{"compound": "(31-1)-oriented Ag3Al5 surface", "space_group": "Cm, No. 8", "method": "r2SCAN+rVV10", "surface energy [J/m^2]": 1.00}
{"compound": "(105)-oriented Sr3Cu2Sc2O5S2 surface", "space_group": "I4/mmm, No. 139", "method": "r²SCAN", "surface energy [J/m^2]": 0.85}
{"compound": "(131)-oriented LaGaBiSb surface", "space_group": "C2221, No. 20", "method": "r2SCAN+rVV10", "surface energy [J/m^2]": 0.76}
{"compound": "(11-1)-oriented Cu15Hg8ReSi8Te24S8 surface", "space_group": "P1, No. 1", "method": "r2SCAN+rVV10", "surface energy [J/m^2]": 0.48}
{"compound": "MgPt6Cu", "space_group": "Fm-3m", "system": "(110) surface", "method": "r²SCAN", "surface energy [J/m^2]": 1.84}
{"compound": "(011)-oriented CaCo3Si2 surface", "space_group": "Imma, No. 74", "method": "r²SCAN", "surface energy [J/m^2]": 1.86}
{"compound": "(0001)-oriented Al8BC5 surface", "space_group": "R-3m, No. 166", "method": "r²SCAN", "surface energy [J/m^2]": 1.23}
{"compound": "Sr2SiO4", "space_group": "Pnma", "system": "(010) surface", "method": "r²SCAN", "remark": "may be polar", "surface energy [J/m^2]": 1.66}